Q: What does GGA-PBEsol give for Cs2H2SSe (P-1, No. 2)?
A: The median energy of the optical transitions is 7.389 eV.

Task: estimate the GGA-PBEsol result for the Hf2RuRh(110) surface (P4/mmm, No. 123) (9.1 Å slab).
Answer: work function 4.28 eV